At the r2SCAN+rVV10 level, orthorhombic Sr₃GeBr₂ [Immm] shows a formation energy of -1.56 eV per atom.
At the r²SCAN level, monoclinic LaInGa₂O₆ [C2/c] shows a volume of 13.3 Å³ per atom.
At the r²SCAN level, tetragonal InVO₄ [I4₁/a] shows a shear modulus of 44 GPa and a Young's modulus of 120 GPa.
At the r²SCAN level, the (107) surface of Ir4GaAl2 [I4/mmm] shows a surface energy of 1.87 J/m².